Computed values

Formula  Symmetry  Functional  Result
LiSrVF₆  P3̄1c  r2SCAN+U  calculated smallest direct gap 1.89 eV
Cs₃TlCe₂S₆  C2/m  r2SCAN+rVV10  calculated smallest direct gap 0.59 eV; calculated band gap in the presence of spin-orbit coupling 0.43 eV
Ba₂CeReO₆  C2/m  hybrid DFT (HSE06)  calculated smallest direct gap 1.37 eV
glaserite-type Cs₃NaMo₂O₈  -  hybrid DFT (HSE06)  calculated smallest direct gap 6.12 eV; calculated band gap in the presence of spin-orbit coupling 6.08 eV
TlNbWO₆  Imma  hybrid DFT (HSE06)  calculated smallest direct gap 4.30 eV; calculated band gap in the presence of spin-orbit coupling 4.04 eV; calculated minimum vertical band gap in the presence of SOC 4.25 eV
Sr2ScGaS5  Cmc21  DFT (r2SCAN)  calculated smallest direct gap 2.39 eV
Na₂GeO₂(OH)₂·5H₂O  P2₁  hybrid DFT (HSE06)  calculated smallest direct gap 6.23 eV; calculated band gap in the presence of spin-orbit coupling 6.11 eV
SrTi(BO₃)₂  R3̄  hybrid DFT (HSE06)  calculated smallest direct gap 4.95 eV; calculated band gap in the presence of spin-orbit coupling 4.83 eV